When tetragonal CuAlTe₂ (copper aluminum ditelluride) (I4̄2d) (under biaxial strain of -1.6% in the (001) plane) is calculated with HSE06 hybrid DFT, the lattice constant a is 5.973 Å, the lattice constant c is 12.22 Å, the density is 5.267 g/cm³, the mean distance to the nearest neighbour is 2.598 Å, the shortest distance from Al to its first shell of neighbours is 2.624 Å and the longest distance from Al to its first shell of neighbours is 2.624 Å. Experimentally, unstrained CuAlTe2 (chalcopyrite, I-42d) has a = 5.976, c = 11.8 Å (298 K) and a density of 5.5 g/cm³.

When tetragonal Mg₄Mn₄Si₃Ge (I4mm) (+1% strain applied along the [110] axis) is calculated with r2SCAN meta-GGA (remark: not the ground state; doubtful: the cells may be in different spin or electronic states, so their differences needn't come from the stated change), the lattice constant a is 5.546 Å, the lattice constant c is 12.89 Å, the density is 3.970 g/cm³, the mean distance to the nearest neighbour is 2.559 Å, the shortest distance from Mg to its first shell of neighbours is 2.715 Å and the longest distance from Mg to its first shell of neighbours is 2.958 Å.

We ran r2SCAN meta-GGA on InAlS2 (Ima2) and found that its lattice constant a is 6.867 Å, its lattice constant b is 9.142 Å, its lattice constant c is 6.107 Å, its density is 3.568 g/cm³, its mean distance to the nearest neighbour is 2.396 Å and its mean distance from Al to its 4 nearest neighbours is 2.257 Å.

When tetragonal HfTiNbAu (P4mm) is calculated with DFT (PBEsol), the lattice constant a is 3.320 Å, the lattice constant c is 6.456 Å, the density is 12.05 g/cm³ and the mean distance to the nearest neighbour is 2.816 Å.